Simulation summary

r2SCAN predicts that a (151)-oriented Ni5CaO10 surface [C2/m] has a γ_surf of 0.86 J m⁻². r2SCAN predicts that the (001) surface of ScTi3N3 [Cm] has a γ_surf of 2.25 J m⁻². r2SCAN gives a (0001)-oriented dolomite-type BaSnB2O6 surface a γ_surf of 0.87 J m⁻². r2SCAN gives the (210) surface of Ga4SiTe4 [I-4] a γ_surf of 0.51 J m⁻². r2SCAN gives the (001) surface of BeSiO3 [Ibam] a γ_surf of 1.14 J m⁻². r2SCAN+rVV10 gives a (10-12)-oriented Ga4LaCa surface [P6/mmm] a γ_surf of 1.11 J m⁻². r2SCAN gives a (210)-oriented AlCuMnLi surface [F-43m] a γ_surf of 1.51 J m⁻². r2SCAN gives a (010)-oriented SnZnCu2Se2S2 surface [Fmm2] (remark: may be polar) a γ_surf of 0.47 J m⁻².